With PBEsol, we obtain for a neutral vacancy on the copper sublattice in L13 CuPt3 (32-atom cell, Pt-rich) a defect formation energy of 0.80 eV.